{"formula": "clean Si(001)-(2×1)", "case": "reaction GeH4(g) → GeH3* + H* (dissociative adsorption) at facing atoms of two dimer rows (bare Si and bare Si), A = 2.36 nm² per surface cell", "xc": "r2SCAN+rVV10", "Ge-Si distance at the transition state (a bond that the reaction forms) [Å]": 3.22, "H-Si distance at the transition state (a bond that the reaction forms) [Å]": 1.70, "Ge-H distance at the transition state (a bond that the reaction breaks) [Å]": 1.72, "lower bound on the transition state's imaginary frequency [cm-1]": 56}